DFT results

Within DFT-PBEsol, LiMn₃Pt₄Sn₄ (space group P4̄3m, no. 215) is found to have a density of states within about 0.4 eV of the Fermi energy of 0.597 states/eV per atom, a spin polarization ratio near the Fermi energy of -21.83 %, an arithmetic mean of the Voigt and Reuss shear moduli of 25.18 GPa, a Hill Young's modulus EH of 70.25 GPa, a highest zone-center phonon frequency of the computed cell of 320.8 cm⁻¹ and a maximum spin magnetic moment on a single atom of 3.760 μ_B.

Within GAM, Bi₃Se₃O (space group P6₃/m, no. 176) (remark: doubtful: it includes the strain energy of another functional's geometry) is found to have a ΔHf of -0.39 eV/atom.

Ca2Pd6Ga (space group C2/m) was studied in PET-MAD-S 1.6 (machine-learned potential), where its incompressibility equals 105 GPa.

Within BEEF-vdW, a neutral vacant Mg site (VMg) (site 1 of 2) in Mg₃Ga (space group R3̄m, no. 166) (supercell size: 32 atoms, chemical potential limit: Mg-rich) (remark: doubtful: it includes the strain energy of another functional's geometry) is found to have a formation energy E_f of 0.50 eV.

Within r²SCANh, Li₂BaAs₂ (space group I4/mmm, no. 139) is found to have a cell volume per atom of 21.9 Å³/atom.

Within PBEsol+DMFT, G-phase MnAl₁₂ is found to have a maximum dynamically screened moment of a d shell in the paramagnetic state of 0.198 μ_B and a maximum short-time (τ = 0) d-shell moment of 1.952 μ_B.

Within DFT (LDA), a neutral vacant W site (VW) (next to 3 Se and 3 Te) in W₃MoSe₅Te₃ (space group P1, no. 1) (24-atom cell, chemical potentials of the pure elements) (remark: doubtful: it includes the strain energy of another functional's geometry) is found to have a formation energy E_f of 3.33 eV.

Within DFT-PBEsol, the (100) face of Tl₂CdGeS₄ (space group I4̄2m, no. 121) (11.5 Å thick film) is found to have an E_vac − E_VBM of 5.81 eV.